Calculated properties

Task: estimate the OFR2 result for a neutral As vacancy defect in RaAs<sub>2</sub>O<sub>6</sub> [P-31m] (27-site supercell, all Δμ = 0 relative to the elemental phases).
Answer: E<sub>f</sub> 10.82 eV

Task: estimate the SCAN+rVV10 result for GaAs [P4<sub>2</sub>/mnm].
Answer: calculated minimum direct band gap 0.632 eV
As measured, GaAs (F-43m) has a band gap of 1.42 eV (298 K, direct).

Q: What does PET-OMat-S (machine-learned potential) give for a neutral Sc-on-Cu antisite in ScCu4P2 [P42/mnm] (28-atom cell, from the pure elements)?
A: The E<sub>f</sub> is -0.15 eV.

Q: What does DFT-HSE06 give for ordered MgHfSb<sub>0.75</sub>As<sub>0.25</sub> [Amm2]?
A: The atomic volume is 22.3 Å3/atom.